Compound, Space group, Case, Functional, Remark, "Equilibrium activation energy Q for diffusion via Os vacancies in the Os-rich limit, measured from its lowest-energy site [eV]", "Q (V_Al mechanism, equilibrium, Os-rich, from the most stable site) [eV]", "Q (V_Os mechanism, equilibrium, Al-rich, from the most stable site) [eV]", "Equilibrium activation energy Q for diffusion via Al vacancies in the Al-rich limit, measured from its lowest-energy site [eV]"
Os-Al compound OsAl, "Pm-3m, cubic", "In solute, Δμi ≤ 0 and vacancy E_f ≥ 0 as the only bounds on the rich limits, no limits from other compounds", PBEsol on r2SCAN geometries, the same calculation in r2SCAN missed its lab check; this route is in doubt, 4.30, 6.55, 3.59, 8.66